Calculated properties

InSbSe (space group No. 6), scheme: MBD-FI, parts: layers / HSE06+MBD-FI (on r2SCAN+rVV10's structures) / exfoliation energy at the HSE06+MBD-FI level 13.3 meV/Å^2
Eu2Pr (space group No. 139), (107)-oriented surface / r2SCAN meta-GGA / work function Φ 2.81 eV
CuSbSe (space group No. 62) / r2SCAN meta-GGA / G-modulus 25 GPa / modulus of elasticity 65 GPa
BaBe2Si2O7 (space group Pmn21) / an optimally tuned hybrid with spin-orbit coupling / calculated band gap 9.43 eV
Hg4MgTe5 (space group No. 119), (001)-oriented surface / r2SCAN meta-GGA (remark: on the second side of (001), next to Hg and Te) / dissociative adsorption barrier of gas-phase H2 (r2SCAN) 1.528 eV / r2SCAN dissociative adsorption energy of H2 (adjacent fragments) 1.17 eV / r2SCAN transition-state energy for H2 dissociation 1.53 eV
MoBa3O6 (space group No. 14) / r2SCAN meta-GGA / ρ 5.94 g/cc / energy above the convex hull of competing phases 23 meV atom⁻¹ / E_coh 5.67 eV per atom
Sm2Rh3Ge (space group R-3m) / r2SCAN meta-GGA (remark: 4f moments left out) / magnetization M 0.00 μB per atom
Al2GeO5 (space group No. 58), Fe in an interstitial position (Fe(i)) / r2SCAN meta-GGA / change in total magnetic moment of the cell on adding one Fe atom 4 Bohr magnetons
CoFe9Mn3 (space group No. 1), (021)-oriented surface / r2SCAN meta-GGA / surface energy per unit area 2.44 J/m²
Sn3S4 (space group No. 14) / r2SCAN+rVV10 / cell volume per atom 24.2 Å3/atom
Mo3C2 (space group R-3c) / r2SCAN meta-GGA / ρ 8.86 g/cc / energy above the convex hull of competing phases 75 meV atom⁻¹ / E_coh 6.49 eV per atom / DOS at EF 0.75 per eV per atom
V2AgTlO6 (space group No. 15) / HSE06, of the electrons alone, at long wavelengths / birefringence 0.093 / n 1.967
SnAl2Te (space group No. 122) / r2SCAN meta-GGA / cell volume per atom 30.4 Å3/atom
Ni2CeAs2 (space group No. 129), (100)-oriented surface / r2SCAN meta-GGA / surface energy per unit area 1.04 J/m²
ZrY2O5 (space group No. 14) / PBE0 / magnetization M 0.00 μB per atom
UTaC2 (space group I41/amd) / r2SCAN+rVV10 / cell volume per atom 12.9 Å3/atom